rSCAN predicts that In3S2Se2 (Imma) (remark: doubtful: it includes the strain energy of another functional's geometry) has an energy of mixing from In3S4 and In3Se4 in the Fd-3m structure of 5.772 meV/atom.